Formula & Symmetry & System & Functional & Remark & Result & experiment \\
\hline
1T-ZrTe2 & P-3m1 & - & r²SCAN+D3(BJ) & - & V/N 30.7 Å³/atom & - \\
Hf$_2$AlN & R3m & - & RPA@r²SCAN & - & formation energy -1.06 eV/atom & - \\
Ga$_7$AlTe$_3$Se$_5$ & P3m1 & at 4 GPa & PET-OMAD-S+D3(BJ) (machine-learned potential) & - & V/N 22.8 Å³/atom & - \\
Cu$_3$AgZn$_2$Si$_2$Te$_8$ & C2 & - & TASK & - & theoretical smallest direct gap 0.928 eV & - \\
ZrSiO$_4$ & Pmmm & - & GGA-PBEsol & - & CBM effective mass 0.62 m₀ & - \\
TaAs$_2$ & C2/m & +2% biaxial strain in the (001) plane, other dimensions held & r²SCAN & - & strain energy per atom 14.86 meV/atom; half-trace of the in-plane stress tensor (compression negative) 6.336 GPa & - \\
Mg$_3$Fe$_2$Ce & P6/mmm & - & r²SCAN & doubtful & formation energy 0.29 eV/atom & - \\
C5FeO5 & C2/c & at 3 GPa & LDA & doubtful & hole effective mass (harmonic mean over directions) 5.388 m₀ & - \\
Tl$_4$O$_5$Te & I4/m & - & SevenNet-l3i5 (machine-learned potential) & - & bulk modulus B 16 GPa & - \\
V$_6$Ru$_7$ & R$\bar{3}$m & +1.5% uniaxial strain along [0001] & LAK & - & mean density of states in a window of roughly ±0.4 eV centred on E$_F$ 0.994 states/eV per atom & - \\
CsIrF$_6$ & R$\bar{3}$m & - & r²SCAN & - & density ρ 4.981 g/cm³; mean NN distance 2.049 Å; lattice constant a 8.022 Å; c lattice constant 7.880 Å; Cs-site bond length averaged over the 12 nearest neighbours 3.165 Å & - \\
LaIr$_2$Sn$_2$ & I4/mmm & on the lattice of LaIr2Ga2 & r²SCAN & - & elastic constant C$_{33}$ 393.9 GPa; elastic constant C$_{44}$ 76.32 GPa; Hill-averaged Poisson ratio 0.379; longitudinal wave velocity of the polycrystalline aggregate 5.040 km s⁻¹; polycrystalline shear wave velocity 2.227 km s⁻¹; θ$_D$ from elastic constants 281.3 K & - \\
Nb & Fd-3m & - & GW (G0W0@PBEsol) & - & theoretical bandgap 0.00 eV & Nb (Im-3m): band gap 0 eV (a metal, no gap) \\
Sn$_3$CuAu$_2$ & R$\bar{3}$c & - & SevenNet-l3i5 (machine-learned potential) & - & elastic constant C$_{44}$ 18.93 GPa; Hill-averaged Poisson ratio 0.398; longitudinal wave velocity of the polycrystalline aggregate 3.105 km s⁻¹; polycrystalline shear wave velocity 1.280 km s⁻¹; θ$_D$ from elastic constants 153.0 K & - \\
MnCo2Al & P42/mmc & - & mBEEF & - & near-E$_F$ spin polarization 37.59 %; largest atomic spin magnetic moment 3.185 Bohr magnetons & - \\
Ta$_2$NbWSe$_8$ & Pmm2 & - & PET-OMat-S (machine-learned potential) & doubtful: it includes the strain energy of another functional's geometry & formation energy -0.74 eV/atom & - \\
LiNbO3-type ZnSnO$_3$ & - & +1.5% biaxial strain in the (11-20) plane & PBEsol+D3(BJ) & - & hole effective mass (harmonic mean over directions) 2.400 m₀ & - \\
Pb$_2$Al$_2$O$_5$ & Immm & - & LDA & doubtful: it includes the strain energy of another functional's geometry & formation energy -1.94 eV/atom & - \\
TiTaCu5Pt & Pmm2 & - & r²SCAN & - & density ρ 11.32 g/cm³; mean NN distance 2.629 Å; lattice constant a 2.679 Å; cell parameter along the b axis 4.395 Å; c lattice constant 9.237 Å; Cu-site bond length averaged over the 12 nearest neighbours 2.675 Å & - \\
Pd$_5$Ag & C2/m & -1% biaxial strain in the (001) plane & EAM (force field) & - & V/N 14.9 Å³/atom & - \\
Co4Pt5Cd & P4/mmm & - & LDA & - & longitudinal wave velocity of the polycrystalline aggregate 4.875 km s⁻¹; polycrystalline shear wave velocity 2.532 km s⁻¹; θ$_D$ from elastic constants 356.1 K & - \\
PtB$_2$SiO$_6$ & R$\bar{3}$ & - & GAM & - & formation energy -1.47 eV/atom & - \\
ZnHfO$_3$ & R$\bar{3}$ & - & MACE-MPA-0 (machine-learned potential) & - & elastic constant C$_{44}$ 16.33 GPa; Hill-averaged Poisson ratio 0.423; longitudinal wave velocity of the polycrystalline aggregate 4.777 km s⁻¹; polycrystalline shear wave velocity 1.743 km s⁻¹; θ$_D$ from elastic constants 258.2 K & - \\
CdNiC$_2$O$_6$ & R$\bar{3}$ & - & HSE & - & hole effective mass (harmonic mean over directions) 1.634 m₀; largest atomic spin magnetic moment 1.755 Bohr magnetons & - \\
Mn$_3$Pb$_3$Se$_5$Te & P3m1 & - & SevenNet-l3i5 (machine-learned potential) & - & formation energy -0.39 eV/atom & - \\
Np$_2$Pt$_2$In & P4/mbm & - & MACE-MPA-0 (machine-learned potential) & not the ground state & formation energy -0.48 eV/atom & - \\
C8H24Cl2AgN4O8 & P-1 & - & HSE06+D3(BJ) & doubtful: it includes the strain energy of another functional's geometry & formation energy -0.17 eV/atom & - \\
Rb$_2$Ni$_2$ZnO$_4$ & C2/c & - & PBE+U & - & magnetic moment per atom 0.00 μB per atom & - \\
Bi$_3$As$_5$Te$_6$ & Pm & +2% biaxial strain in the (001) plane, other dimensions held & GGA-PBEsol & - & strain energy per atom 7.942 meV/atom; half-trace of the in-plane stress tensor (compression negative) 2.164 GPa & - \\
Ca$_2$Ni$_4$AgAs$_3$ & P$\bar{4}$m2 & - & r²SCAN & - & density ρ 6.556 g/cm³; mean NN distance 2.504 Å; lattice constant a 4.116 Å; c lattice constant 9.683 Å; average As-site bond length (first coordination sphere) 2.397 Å & - \\
Ti$_3$GaN & Cmcm & - & GGA-PBEsol & - & bulk modulus B 167 GPa & - \\
Pd$_5$In & Cmmm & +2.4% shear strain between [010] and [100] & r²SCAN & - & mean NN distance 2.747 Å; shortest bond length from Pd to its first coordination sphere 2.735 Å; longest center-to-vertex distance in the Pd coordination polyhedron 2.835 Å & - \\